{"formula": "SiH₃CH₃(ad) → SiH₂CH₃(ad) + H(ad) on Ni/Si-terminated NiSi(111) precovered with CO at 8.6 × 10¹⁴ cm⁻²", "case": "slab area 1.16 × 10⁻¹⁴ cm² per cell", "xc": "harmonic transition-state theory on r2SCAN+rVV10//rev-vdW-DF2", "remark": "the same calculation in rev-vdW-DF2 missed its lab check on clean surfaces' barriers; the surface itself rearranges; the layer rearranges into a higher form than its reference, and a lower one may exist", "base-10 logarithm of the per-site reverse rate constant in s⁻¹ at 300 °C and unit coverages": 3.8}
{"formula": "surface reaction SiBrN(CH₃)₂_ads → SiN(CH₃)₂_ads + Br_ads on C54-type TiSi₂(131) terminated by both Si and Ti atoms (axis convention a < b < c)", "xc": "harmonic transition-state theory on optB88-vdW//rev-vdW-DF2", "remark": "the same calculation in rev-vdW-DF2 missed its lab check on barriers; an earlier saddle may be higher", "base-10 logarithm of the per-site reverse rate constant in s⁻¹ at 300 °C and unit coverages": 1.0}
{"formula": "the reaction SiH2I2* → SiHI2* + H* on Si-terminated TaSi2(10-12) precovered with 7.9 Br per nm²", "case": "1.53 nm² cell", "xc": "harmonic transition-state theory on r2SCAN+rVV10//rev-vdW-DF2", "remark": "the same calculation in rev-vdW-DF2 missed its lab check on clean surfaces' barriers; the surface itself rearranges; the layer has a lower arrangement that the search missed; the layer rearranges into a higher form than its reference, and a lower one may exist; may include a further rebuilding of the surface; the barrier may be far too high, as the top wasn't joined to the reactant; no saddle, as the path falls straight to the products", "base-10 logarithm of the per-site reverse rate constant in s⁻¹ at 300 °C and unit coverages": -2.7}
{"formula": "Si₃H₈(ads) → SiH₃SiHSiH₃(ads) + H(ads) on Ni-terminated δ-Ni₂Si(100) (axes b < a < c), Cl-precovered at 5.7 nm⁻²", "case": "slab area 1.05 × 10⁻¹⁴ cm² per cell", "xc": "harmonic transition-state theory on rev-vdW-DF2", "remark": "this method missed its lab check on clean surfaces' barriers", "base-10 logarithm of the per-site reverse rate constant in s⁻¹ at 300 °C and unit coverages": 7.1, "log10(sr) at 300 °C, with sr the reactive sticking coefficient without blocking by the layer": 0.0}